## CaYCuS3 (No. 62)
DFT-r2SCAN results
electrons per atom (filled shells, Y 4d): 1.8
electrons per atom (filled shells, Cu 3d): 9.7
band centre from the valence band top (filled shells, Cu 3d): -2.11 eV
electrons per atom (filled shells, S 3p): 5.0
band centre from the valence band top (filled shells, S 3p): -3.21 eV

## Zr11Co4Ga9 (Cmmm)
DFT-r2SCAN results
electrons per atom (filled shells, Zr 4d): 3.1
band centre from the Fermi level (filled shells, Zr 4d): -2.25 eV
electrons per atom (filled shells, Co 3d): 7.9
band centre from the Fermi level (filled shells, Co 3d): -2.07 eV
electrons per atom (filled shells, Ga 4s): 1.1
band centre from the Fermi level (filled shells, Ga 4s): -7.00 eV

## Y2CrPt4Ge3 (No. 115)
DFT-r2SCAN results
electrons per atom (filled shells, Y 4d): 2.0
band centre from the Fermi level (filled shells, Y 4d): -2.78 eV
electrons per atom (filled shells, Cr 3d): 4.9
band centre from the Fermi level (filled shells, Cr 3d): -1.94 eV
electrons per atom (filled shells, Pt 5d): 9.0
band centre from the Fermi level (filled shells, Pt 5d): -4.10 eV

## Y2NiP (No. 11)
DFT-r2SCAN results
electrons per atom (filled shells, Y 4d): 2.1
band centre from the Fermi level (filled shells, Y 4d): -2.22 eV
electrons per atom (filled shells, Ni 3d): 8.9
band centre from the Fermi level (filled shells, Ni 3d): -1.95 eV
electrons per atom (filled shells, P 3p): 4.0
band centre from the Fermi level (filled shells, P 3p): -3.68 eV

## LaScCu2Ga2 (No. 164)
DFT-r2SCAN results
electrons per atom (filled shells, La 5d): 2.0
band centre from the Fermi level (filled shells, La 5d): -1.92 eV
electrons per atom (filled shells, La 4f): 0.1
band centre from the Fermi level (filled shells, La 4f): -1.34 eV
electrons per atom (filled shells, Sc 3d): 1.9
band centre from the Fermi level (filled shells, Sc 3d): -2.04 eV

## Cu4AuZn (No. 191)
DFT-r2SCAN results
electrons per atom (filled shells, Cu 3d): 9.8
band centre from the Fermi level (filled shells, Cu 3d): -2.95 eV
electrons per atom (filled shells, Au 5d): 9.7
band centre from the Fermi level (filled shells, Au 5d): -5.23 eV
electrons per atom (filled shells, Zn 3d): 10
band centre from the Fermi level (filled shells, Zn 3d): -7.64 eV

## Ti2Pd2Au (Cmcm)
DFT-r2SCAN results
electrons per atom (filled shells, Ti 3d): 2.8
band centre from the Fermi level (filled shells, Ti 3d): -2.17 eV
electrons per atom (filled shells, Pd 4d): 9.2
band centre from the Fermi level (filled shells, Pd 4d): -3.68 eV
electrons per atom (filled shells, Au 5d): 9.5
band centre from the Fermi level (filled shells, Au 5d): -5.36 eV

## C10H12N2O6SZn (No. 15)
r2SCAN+rVV10 results
electrons per atom (filled shells, C 2p): 2.8
band centre from the valence band top (filled shells, C 2p): -4.72 eV
electrons per atom (filled shells, O 2p): 5.0
band centre from the valence band top (filled shells, O 2p): -3.24 eV
electrons per atom (filled shells, S 3p): 1.2
band centre from the valence band top (filled shells, S 3p): -6.01 eV